DFT results

compound  space group  case  functional  remark  Q_int (equilibrium, Ti-rich, from the most stable site) [eV]  Q_int (equilibrium, C-rich, from the most stable site) [eV]
titanium carbide  Fm3̄m, cubic  Nb impurity, element-rich limits at μi = μi(pure element) or where a vacancy formation energy reaches zero, other compounds neglected  RPBE on r²SCAN geometries  not checked against measurements  11.33  11.83